Calculated properties

SnZn<sub>2</sub>Ge<sub>2</sub>O<sub>8</sub> (space group C2/m, monoclinic) by HSE06+BSE -> refractive index at λ = 589 nm from the Bethe–Salpeter equation 2.001
zirconium germanate (space group Cmmm, orthorhombic), (010)-plane biaxial strain: +0.8% by DD-r2SCANH -> calculated electronic band gap 3.71 eV
orthorhombic LiNO₂ (space group Imm2) by HSE06 -> cell volume per atom 10.3 Å3/atom
RhMnTe (space group F-43m, cubic) by r2SCAN (remark: without LO-TO splitting) -> highest-frequency Γ mode without LO–TO splitting 194 cm⁻¹